First-principles data

formula  space group  case  functional  remark  result
diamond cubic silicon  -  complex formed by B at a substitutional site and Cr at an interstitial site, charge +1, Cs but nearly C3v symmetry, local vibrational mode: the 2nd highest of 2  r²SCAN  -  proportion of the vibrational mode's kinetic energy localised on the boron of the defect 0.59; higher of the kinetic energy distribution (KED) fractions for the 2 silicon atoms 2.15 Å from the defect's boron 0.12; fraction of the mode's kinetic energy on a Si atom 2.15 Å from the defect's B atom (smaller fraction of 2 such atoms) 0.10; squared amplitude of the normalized mass-weighted eigenvector on a Si atom 2.18 Å from the defect B 0.03; angle of the mode eigenvector to a ⟨110⟩ axis at the defect's boron atom 2 deg
bixbyite In2O3  Ia-3  Mg on In's site next to Si on In's site, charge 0, C1 symmetry, local vibrational mode: the 6th highest of 6 found about its light atoms, in a phonon gap  r²SCAN  the structure may be metastable in r2SCAN; further local modes may be missing; may lie within the host's longitudinal optical band  proportion of the vibrational mode's kinetic energy localised on the magnesium of the defect 0.13; mode kinetic energy fraction on O at 2.15 Å from the defect's Mg 0.10; mode kinetic energy fraction on O at 1.67 Å from the defect's Si 0.08; kinetic energy distribution (KED) fraction for one oxygen atom in the vicinity of the defect 0.06; KE(O)/KE(mode) for O at 1.69 Å from defect Si (higher ratio of 2 such atoms) 0.06; mode kinetic energy fraction on O at 1.70 Å from the defect's Si 0.05
CaF2  Fm-3m  interstitial H, charge +1, D2h symmetry, local vibrational mode: the highest of 3, an asymmetric F-H-F stretch  r²SCAN  -  proportion of the vibrational mode's kinetic energy localised on the hydrogen of the defect 0.96; angle of the mode eigenvector to a ⟨100⟩ axis at the defect's hydrogen atom 2 deg
monoclinic zirconia  P2$_1$/c  complex formed by Si incorporated on the Zr sublattice and Si incorporated on the Zr sublattice, charge 0, C1 symmetry, local vibrational mode: the 3rd highest of 3  r²SCAN  -  mode kinetic energy fraction on O at 1.67 Å from the defect's Si 0.44; KE(O)/KE(mode) for O at 1.65 Å from defect Si (higher ratio of 2 such atoms) 0.29; fraction of the mode's kinetic energy on the defect Si atom that is closer to its nearest O 0.12; proportion of the vibrational mode's kinetic energy carried by an O neighbour 1.65 Å away from the Si of the defect (lesser share of 2 such neighbours) 0.05; mode kinetic energy fraction on O at 1.76 Å from the defect's Si 0.03
germanium-I  -  complex formed by Si at a substitutional site and Li at an interstitial site, at the measured lattice, charge +1, C2v symmetry, local vibrational mode: the 3rd highest of 6  r²SCAN  -  proportion of the vibrational mode's kinetic energy localised on the lithium of the defect 0.71; proportion of the vibrational mode's kinetic energy localised on the silicon of the defect 0.10; higher of the kinetic energy distribution (KED) fractions for the 2 germanium atoms 2.53 Å from the defect's lithium 0.06; fraction of the mode's kinetic energy on a Ge atom 2.53 Å from the defect's Li atom (smaller fraction of 2 such atoms) 0.05; angle of the mode eigenvector to a ⟨110⟩ axis at the defect's lithium atom 20 deg
zinc-blende ZnS  F-43m  interstitial H, charge -1, C2v symmetry, local vibrational mode: the 3rd highest of 3, a bend or wag of H across its bonds to Zn and Zn  r²SCAN  -  proportion of the vibrational mode's kinetic energy localised on the hydrogen of the defect 0.96; angle of the mode eigenvector to a ⟨110⟩ axis at the defect's hydrogen atom 0 deg
hexagonal La2O3  P-3m1  Al on La's site next to N on O's site, charge +4, at a 4-fold site of O, C1 symmetry, local vibrational mode: the 5th highest of 6  r²SCAN  -  KE(O)/KE(mode) for O at 1.77 Å from defect Al (higher ratio of 2 such atoms) 0.35; proportion of the vibrational mode's kinetic energy carried by an O neighbour 1.77 Å away from the Al of the defect (lesser share of 2 such neighbours) 0.31; mode kinetic energy fraction on O at 1.75 Å from the defect's Al 0.15; proportion of the vibrational mode's kinetic energy localised on the aluminum of the defect 0.13; mode kinetic energy fraction on O at 1.37 Å from the defect's N 0.02
wurtzite gallium nitride  P6$_3$mc  complex formed by B incorporated on the Ga sublattice and Li at an interstitial site, charge +1, Cs symmetry, local vibrational mode: the 9th highest of 9, in a phonon gap  r²SCAN  -  proportion of the vibrational mode's kinetic energy localised on the lithium of the defect 0.21; proportion of the vibrational mode's kinetic energy localised on the boron of the defect 0.17; mode kinetic energy fraction on N at 1.79 Å from the defect's B 0.10; squared amplitude of the normalized mass-weighted eigenvector on a Ga atom 2.54 Å from the defect Li 0.07; mode kinetic energy fraction on N at 1.67 Å from the defect's B 0.05; mode kinetic energy fraction on N at 1.69 Å from the defect's B 0.04
hafnium silicate (HfSiO$_4$)  I4$_1$/amd  complex formed by Si on the Hf site and Y incorporated on the Hf sublattice, charge -1, Cs symmetry, local vibrational mode: the only one, mostly of atoms other than the defect's Si, in a phonon gap  r²SCAN  -  mode kinetic energy fraction on O at 1.73 Å from the defect's Si 0.61; E$_{kin}$(atom)/E$_{kin}$(mode) for one Si at 2.59 Å from the defect Si 0.10; proportion of the vibrational mode's kinetic energy localised on the silicon of the defect 0.07; mode kinetic energy fraction on O at 1.98 Å from the defect's Si 0.06
ordered Hf$_{0.5}$Zr$_{0.5}$O$_2$  Pc  complex formed by Si incorporated on the Hf sublattice and Sr incorporated on the Hf sublattice, polar orthorhombic phase, Hf and Zr in alternate (001) planes, charge -2, C1 symmetry, local vibrational mode: the 2nd highest of 3  r²SCAN  -  proportion of the vibrational mode's kinetic energy localised on the silicon of the defect 0.29; KE(O)/KE(mode) for O at 1.66 Å from defect Si (higher ratio of 2 such atoms) 0.29; proportion of the vibrational mode's kinetic energy carried by an O neighbour 1.66 Å away from the Si of the defect (lesser share of 2 such neighbours) 0.17; mode kinetic energy fraction on O at 1.67 Å from the defect's Si 0.09
zinc-blende GaAs  F-43m  N on As's site next to Si on Ga's site, charge -1, Cs symmetry, local vibrational mode: the 5th highest of 5  r²SCAN  may lie within the host's longitudinal optical band  proportion of the vibrational mode's kinetic energy localised on the silicon of the defect 0.64; KE(As)/KE(mode) for As at 2.59 Å from defect Si (higher ratio of 2 such atoms) 0.05; proportion of the vibrational mode's kinetic energy carried by an As neighbour 2.59 Å away from the Si of the defect (lesser share of 2 such neighbours) 0.05; higher of the kinetic energy distribution (KED) fractions for the 2 gallium atoms 1.97 Å from the defect's nitrogen 0.02; fraction of the mode's kinetic energy on a Ga atom 1.97 Å from the defect's N atom (smaller fraction of 2 such atoms) 0.02; angle of the mode eigenvector to a ⟨110⟩ axis at the defect's silicon atom 0 deg
zinc-blende CdTe  F-43m  P on Te's site next to P on Te's site, charge +2, C1 symmetry, local vibrational mode: the highest of 7 found about its light atoms, shared by the defect's P and P  r²SCAN  -  mode kinetic energy fraction on the second of the defect's two P atoms 0.56; proportion of the vibrational mode's kinetic energy carried by one atom of the defect's phosphorus pair 0.44; vibration angle from a ⟨111⟩ direction for the other defect P atom 21 deg